Computed values

CCSD(T)//ωB97X-D3(BJ) run on the gas-phase ion-pair formation e⁻ + ZrCpBr → ZrCp⁺ + Br⁻ + e⁻ (remark: not checked against measurements) finished: thermochemical reaction threshold ΔE(0 K) = 7.21 eV